reactant complex of the gas-phase oxidative addition WCp2 + Cl2 → WCp2Cl2, spin triplet by ωB97X-D3(BJ) -> entropy at 298 K and 1 bar relative to the separated reactants -111.6 J/(mol K), total Hirshfeld charge on the first reactant's atoms -0.07 e, net spin population on the first reactant's atoms 1.99
the aqueous cleavage of the Ge-O bond of Ge(OH)3-OSiH3 (a cluster model of SiGe's oxide) by F⁻, no further explicit waters, etchant at 1 mol/L, associative path by ωB97M-V/SMD//B3LYP-D4 (remark: this method missed its lab check; with so few waters the separated reactants lie too high, so the etchant seems too reactive) -> electronic energy of the reactant complex relative to the separated reactants -69.2 kJ/mol, electronic energy of the first transition state relative to the separated reactants (Ge-F forms) -66.3 kJ/mol, electronic energy of the intermediate relative to the separated reactants (adduct) -115.3 kJ/mol, electronic energy of the second transition state relative to the separated reactants (Ge-O breaks) -38.5 kJ/mol, electronic energy of the product complex relative to the separated reactants -50.1 kJ/mol
a-In-Zn-O (cation ratio In:Zn = 5:1), In atom (bonded to 5 O; 4.00 Å from the defect) at an O vacancy (charge +2; the missing O was bonded to 3 In; nearest metals In at 1.9 Å, In at 2.0 Å, In at 2.2 Å, In at 3.7 Å and In at 3.9 Å) by r2SCAN (remark: such values missed their lab check, which had only other elements; a learned potential made the glass) -> quadrupole coupling C_Q of ¹¹⁵In 223 MHz, field-gradient asymmetry η 0.59
bare Rh(111), band of the C-H stretch of CH bonded to two C and Rh (the lower in wavenumber of 2 such; one mode per cell) at the reacting site after the step RuCp2 → Ru(C5H5)* + C5H5*, 1.0 nm² cell by rev-vdW-DF2 (remark: not checked against measurements; the product may have lower forms) -> infrared intensity (per cell, field normal to the surface) 0.4 km/mol
rutile (O<sub>2</sub>Ti), Ir<sub>Ti</sub> defect, charge +2, spin 3/2, about D2h symmetry, nucleus: Ir with 6 O at 1.89 to 1.94 Å, part of the defect and with the most spin by DD-PBE0 on HSE06 geometries (remark: transition-metal guests' couplings missed their lab check; much of the isotropic part may be the PAW potential's error; the PAW potential made test molecules' isotropic parts too large; the orbital term is left out, and may be large; the isotropic part lacks core polarization) -> isotropic ¹⁹³Ir hyperfine coupling a -65.5 MHz
a-InGaZnO (In:Ga:Zn = 2:1:3), O atom (of a hydroxyl; neighbours Zn at 2.10 Å (which has 4 O), In at 2.24 Å (6 O), In at 2.30 Å (6 O); H at 0.984 Å; 0.98 Å from the defect) at interstitial H (charge +1; as a hydroxyl; nearest metals Zn at 2.4 Å, Zn at 2.4 Å, In at 2.5 Å, In at 2.6 Å and In at 2.7 Å) by r2SCAN with a full core hole (remark: such values missed their lab check; a learned potential made the glass) -> shift of the onset of the O K-edge absorption (relative to the same atom without the defect) 1.88 eV, shift of the centroid of the O K-edge absorption (relative to the same atom without the defect) 0.88 eV
H-terminated Si(001)-(2×1) under +3.0% biaxial strain, neutral Te atom on Si's site, cell cross-section 2.51 nm² parallel to the surface by HSE06-D3(BJ)//r2SCAN+rVV10 (remark: r2SCAN+rVV10 missed its lab check; its electronic state is in doubt) -> segregation energy from the ninth atomic layer to the top atomic layer (negative if favourable) 0.63 eV, segregation energy from the ninth atomic layer to the second atomic layer (negative if favourable) -0.28 eV, segregation energy from the ninth atomic layer to the third atomic layer (between the dimer rows) (negative if favourable) -0.01 eV, segregation energy from the ninth atomic layer to the third atomic layer (under a dimer row) (negative if favourable) -0.08 eV, segregation energy from the ninth atomic layer to the fourth atomic layer (between the dimer rows) (negative if favourable) 0.07 eV, segregation energy from the ninth atomic layer to the fourth atomic layer (under a dimer row) (negative if favourable) -0.02 eV
Si dangling bond back-bonded to two N and one O near the Si<sub>4</sub>O<sub>5</sub>N<sub>2</sub>/Si(001) interface, 1.9 Å into the amorphous Si4O5N2 from interface 1, total charge 0, reaction: Si-H + H2S → Si-SH + H2 by HISS + transition-state theory with a kT/h prefactor (remark: one path at one site in one model; an end point may not be fully relaxed; the products have a lower arrangement; not checked against measurements) -> log10 of the zero-point-corrected reverse rate per second (at 125 °C) -15.7, log10 of the zero-point-corrected reverse rate per second (at 400 °C) -3.8
bilayer of HfSSe (S-Hf-Se from the bottom) on GaSe midway between AbbA BcA and AbbA CaB stacking, atomic planes listed from the bottom, A/B/C for anions, layers strained to share one in-plane unit cell by HSE06-D3(BJ) on r2SCAN+rVV10 geometries (remark: not checked against measurements; sensitive to the layer spacing, which this method didn't relax) -> energy relative to AbbA BcA stacking 26.27 meV per unit cell
bare Ti(0001), ordered monolayer of the phosphonic acid C8H19O3P (R-PO(OH)2 → RPO3H* + ½ H2, R = octyl), 3.85 molecules per nm², 2 per cell by BEEF-vdW on rev-vdW-DF2 geometries (remark: not checked against measurements; r2SCAN+rVV10's magnetism here may be an artefact) -> work function of the uncoated surface 4.53 eV
AlI<sub>3</sub>(ads) → AlI<sub>2</sub>(ads) + I(ads) on Al-terminated NiAl(100) by harmonic transition-state theory on rev-vdW-DF2 (remark: this method missed its lab check on barriers; an adsorbate has partly split; it probably has a faster way to split) -> log10 of the backward rate constant in s⁻¹ (300 °C, per site at unit coverages) 8.2
Al<sub>3</sub>Ru<sub>2</sub> (I4/mmm), Ni<sub>Al</sub> defect, lowest-energy inequivalent site by r2SCAN (remark: not checked against measurements) -> solution energy (against bulk Ni and bulk Al) 1.77 eV
MgZn3Se4 (P-43m), As on Mg's site, an ordered alloy by HSE06 -> emission width at 300 K (hole capture at charge 0) 0.54 eV
reaction Hf(HN(CH3)2)(N(CH3)2)2(NH2)(Cp)* → Hf(N(CH3)2)2(NH2)(Cp)* + HN(CH3)2* on Hf/N-terminated HfN(100) by rev-vdW-DF2 (remark: this method puts whole depositions too far uphill) -> reaction energy (each species adsorbed separately) -0.90 eV
Ga7AlAs8 (F-43m), Si on Al's site, an ordered alloy by r2SCAN with HSE06 band edges (remark: this method missed its lab check) -> highest stable charge 1 e, lowest stable charge 0.00 e
a-SiO<sub>2</sub> functionalized with OH at 4.1 groups/nm², C atom (in C3H7O2V; bonded to 3 H and C; one of 2 alike) of the adsorbed product of the step O-H* + O-VO(OiPr)2* → (O)2VO(OiPr)* + iPrOH (earlier: VO(OiPr)3 binds at O-H and loses OiPr as iPrOH), areal coverage of 0.69 per square nanometer by PBEsol ΔSCF on r2SCAN+rVV10 geometries (remark: its lab check passed, but had no case like this; one small patch, and a learned potential made the glass; the surface is metastable, as it has a lower form; the product may have lower forms) -> core-level C 1s binding energy (from the vacuum level of the adsorbate-free surface, calibrated to one measured line) 290.43 eV